First-principles data

Formula, Symmetry, System, Functional, Remark, Result
beta-Ni2P2O7, -, -, "a learned potential, on slabs that it relaxed and DFT didn't", -, "average surface energy of the equilibrium crystal shape from slabs relaxed with a machine-learned potential rather than DFT 0.84 J/m²; area fraction of the dominant facet family in the Wulff shape (MLIP-relaxed slabs, no DFT relaxation) 55 %; Wulff shape flatness (MLIP-relaxed slabs, no DFT relaxation) 1.27; elongation of the equilibrium crystal shape from slabs relaxed with a machine-learned potential rather than DFT 1.367; sphericity of the equilibrium crystal shape from slabs relaxed with a machine-learning potential rather than DFT 0.88"
Hf5Ge4, Pnma, -, OFR2, -, crystallographic density Dx 11.93 g/cm3; electronic density of states at the Fermi level N(EF) 0.37 per eV per atom
RbGaTe2, I4/mcm, -, r²SCAN+rVV10, -, V/N 33.5 Å3/atom
Ca3NiTi8F40, P1, (011) surface, PBEsol, may be polar, surface energy σ 0.19 J/m²
NiC6ON2H4Cl2, P2/c, -, r²SCAN+rVV10, -, particle elongation (Gibbs–Wulff construction) 1.26; Wulff shape flatness 1.32; fraction of the Wulff shape covered by the predominant {hkl} family 28 %; area-averaged γ of the equilibrium crystal shape (ECS) 0.25 J/m²; 5 nm particle formation energy -0.119 eV/atom; sphericity of the Wulff shape 0.91
Sc16MnAl47, I4/mmm, -, PBEsol, -, modulus of rigidity 75 GPa; Young's modulus 177 GPa
Mn2HfSe6, P-3m1, -, r²SCAN+U, -, formation energy per atom -0.85 eV/atom
Sr2DyTaO6, P21/c, -, HSE06, 4f moments left out, net magnetic moment μ 0.00 μ_B/atom
LaAsTe, Pnma, -, evGW0, -, calculated band gap 0.60 eV
Rb3K3Se2S4, P-62m, -, r²SCAN+rVV10, -, K0 20 GPa
Ba3CdTa2O9, P-3m1, -, r2SCAN, -, particle elongation (Gibbs–Wulff construction) 1; Wulff shape flatness 1.16; fraction of the Wulff shape covered by the predominant {hkl} family 48 %; area-averaged γ of the equilibrium crystal shape (ECS) 1.02 J/m²; 5 nm particle formation energy -2.945 eV/atom; sphericity of the Wulff shape 0.95
Ca2HfF8, C2/m, -, r²SCAN+rVV10, -, net magnetic moment μ 0.00 μ_B/atom